formula, symmetry, theory, result
C16H18Cu3N2O18P4, P-1, r2SCAN+rVV10, elastic constant C11 27.3 GPa; elastic constant C12 29.6 GPa; elastic constant C13 28.5 GPa; elastic constant C22 77.1 GPa; elastic constant C23 27.9 GPa; elastic constant C33 68.0 GPa
Ti2RuPd, P4/mmm, r²SCAN, C_abs/V of a small sphere in water (400–700 nm) 9.2 μm²/μm³; C_abs/V of a small sphere in water (700–1350 nm) 7.0 μm²/μm³
Na4P4O12·4H2O, P-1, r²SCAN, bandgap pressure coefficient αP 124 meV/GPa; calculated derivative of the band gap with respect to ln V -3.55 eV; calculated derivative of the smallest direct gap with respect to ln V -3.88 eV; modulus of hydrostatic compression 28.6 GPa
Ta2NiRh, I4/mmm, r²SCAN, Ta 5d projected DOS at the Fermi level (states/eV per Ta atom) 0.81; Ni 3d projected DOS at the Fermi level (states/eV per Ni atom) 0.43; Rh 4d projected DOS at the Fermi level (states/eV per Rh atom) 0.47
BaCu2SbAs, P4/nmm, r²SCAN, real part of the dielectric function at 633 nm 4.8; imaginary part of the dielectric function at 633 nm 5.4
Zr3NiPdAuZn3, P-6, r²SCAN, real part of the dielectric function at 633 nm -0.86; imaginary part of the dielectric function at 633 nm 31
Mn6Co5Rh, Immm, r²SCAN, shortest Mn–Co distance 2.45 Å; shortest Mn–Rh distance 2.52 Å
Rb2NpO2Br4, C2/m, r2SCAN+U, average volume per atom 31.7 Å^3/atom
Ca2Cu3InGa4, P-4m2, r²SCAN, C_abs/V of a small sphere in water (400–700 nm) 24 μm²/μm³; C_abs/V of a small sphere in water (700–1350 nm) 4.9 μm²/μm³
HfZr2Ni2Pd2As4, Pm, r²SCAN, average volume per atom 17.1 Å^3/atom
C7H9NO2, P-1, r2SCAN+rVV10, per-atom electron population of the occupied C(2p) states 2.8; occupied C 2p band centre relative to the VBM -4.55 eV; per-atom electron population of the occupied H(1s) states 0.6; occupied H 1s band centre relative to the VBM -5.22 eV; per-atom electron population of the occupied O(2p) states 4.7; occupied O 2p band centre relative to the VBM -3.15 eV
Ca2Au5Ge3, Ibam, r²SCAN, formation enthalpy -0.47 eV per atom
MnCoSb, P4/nmm, r²SCAN, magnitude of the Co quadrupole coupling constant 27.1 MHz; highest zero-field quadrupole resonance frequency of the Co nuclei 5.80 MHz; main component Vzz of the EFG tensor at Sb -7.75 ×10²¹ V/m²; asymmetry parameter η of the Sb EFG tensor 0.00; magnitude of the Sb quadrupole coupling constant 102 MHz; highest zero-field quadrupole resonance frequency of the Sb nuclei 30.5 MHz
Zr2CuAs, Amm2, r²SCAN, calculated band-gap energy 0.00 eV
Ba4H4ICl3, P4mm, HSE06, calculated band-gap energy 4.14 eV
Fr2Ga2As2Se, C2/m, r2SCAN+rVV10, formation enthalpy -0.70 eV per atom